H + IrCl(CO)3 → HCl + Ir(CO)3 (abstraction, gas phase) by PW6B95-D3(BJ)//ωB97X-D3(BJ) (remark: the same calculation in ωB97M-V missed its lab check on activation energies; strong spin-orbit coupling is left out) → enthalpic barrier at 298 K from infinitely separated reactants along the doublet reaction path -33.7 kJ mol⁻¹